First-principles data

r2SCAN run on HfFeP [Pnma] finished: ΔHf = -0.96 eV per atom
r2SCAN run on Cu2ZnGeO4(001) [Pc] (remark: may be polar) finished: specific surface energy = 0.69 J/m2
r2SCAN run on TbCuSeS(011) [P2_1/c] finished: specific surface energy = 0.65 J/m2
r2SCAN run on Hf2O3S [Pcca] finished: magnetization M = 0.00 μB per atom
r2SCAN+U run on AlWO4 [P21/c], (101) surface finished: specific surface energy = 1.42 J/m2
r2SCAN run on Co4GeB [Pnma], dilute Cu solute finished: solution energy of Cu = 0.28 eV, solution energy of Cu at the solubility limit = 0.28 eV, volume change per Cu solute atom = 0.9 Å^3, excess of the dissolution enthalpy at saturation over its element-referenced value = 0.00 eV
r2SCAN+rVV10 run on CsMo20Sb8P16 [P-6m2] finished: atomic volume = 19.1 Å^3/atom
r2SCAN run on Hf2Ti3Sn4N3(0001) [R3m] (remark: on the second side of (0001), next to Sn) finished: activation barrier Ea for dissociative adsorption of H2O(g) calculated with the r2SCAN functional = 1.00 eV, kinetic barrier to dissociation of surface-bound H2O with the r2SCAN meta-GGA = 1.10 eV, transition-state energy ETS for dissociative adsorption of H2O (r²SCAN) = 1.00 eV, final-state energy for H2O dissociation onto adjacent sites (r2SCAN) = 0.37 eV
r2SCAN run on TbP [Fm-3m] finished: shear modulus = 65 GPa, Young's modulus (Y) = 157 GPa
r2SCAN run on NiRh4Ga3 [Pmmm] finished: ΔHf = -0.58 eV per atom
PBEsol run on VSiAs [Pnma] finished: calculated energy band gap = 0.00 eV
r2SCAN run on Sc8In23MoS47Cl [P1] (remark: the magnetic order is undecided) finished: highest magnetic moment on any atom = 1.78 Bohr magnetons, net magnetization = 0.02 T, magnitude of the spin polarisation P at the Fermi energy = 51 %, ferromagnetic stabilization energy relative to the lowest competing magnetic order = 2 meV per magnetic atom